- AlZrMg (#189): PET-OMat-S (machine-learned potential) volume per atom 20 A^3/atom
- Al₆ZnPdSr₂ (#148), indium-on-aluminum substitution (In(Al)), 1 in 24: r²SCAN DOS within ~0.4 eV of E_F 0.260 states/eV per atom
- cinnabar HgTe: HSE computed widest gap in the density of states around E_F 1.338 eV, computed energy gap between occupied and unoccupied states 1.338 eV [measured: HgTe (F-43m): band gap 0.0 eV (300 K)]
- GeSiC (#164), neutral antisite silicon on the carbon sublattice (Si(C)), 24-atom cell, from the pure elements: MACE-MPA-0 (machine-learned potential) defect formation enthalpy ΔH_f -0.5 eV
- (11-20) Ta₂Hf₂CN₃ surface (#164), 4.6 Å film: GGA-PBEsol specific surface energy 3.0 J/m^2
- BaMg2AgIn (I4mm): HSE DOS within ~0.4 eV of E_F 0.625 states/eV per atom
- Rh2AgSe4 (I41/amd), Cl substituting for Se, 1 in 16: HSE DOS within ~0.4 eV of E_F 0.341 states/eV per atom
- (110) V₂Ta₃C₅ surface (#139), 8.7 Å film: r²SCAN DOS within ~0.2 eV of E_F 0.529 states/eV per atom
- CoIr₂Ru₂ (#160): r²SCAN magnetic moment per atom 0.5 μB per atom
- MoTa₂N₃ (#187): DFT-LDA DOS within ~0.4 eV of E_F 0.346 states/eV per atom
- Ba₅Sb₄ (#14), sulfur-on-antimony substitution (S(Sb)) (7-fold site), 1 in 16: r2SCAN+rVV10 (remark: doubtful: it includes the strain energy of another functional's geometry) substitution energy -1.9 eV
- Ti2TaCo3 (Imma): GGA-PBEsol volume per atom 13 A^3/atom